gaseous La(SH)2, name: bis(sulfanyl)lanthanum by CCSD(T)//ωB97X-D3(BJ) (remark: not checked against measurements; a ground state's spin is unsure) -> electron affinity (adiabatic) 1.46 eV, VDE (anion) 1.48 eV